Calculated properties

tetragonal Na2BaPa2O7 (I4/mmm) by r2SCAN → volume 16.4 Å³/atom
rhombohedral UHSe2 (R3m) by r2SCAN+rVV10 → volume 20.7 Å³/atom
Ba14Rh3Ag6 (P3m1) by r2SCAN → volume 40.7 Å³/atom
triclinic C16H16N2O2S (P-1) by r2SCAN+rVV10 → volume 9.4 Å³/atom
Na2MgMnF6 (P21/c) by r2SCAN+U → volume 11.9 Å³/atom
cubic NbFe2 (Fd-3m) by r2SCAN → volume 13.7 Å³/atom
Y4Ag3Ga (R-3m) by r2SCAN → volume 23.6 Å³/atom
Fr4NpO5 (I4) by r2SCAN+rVV10 → volume 24.7 Å³/atom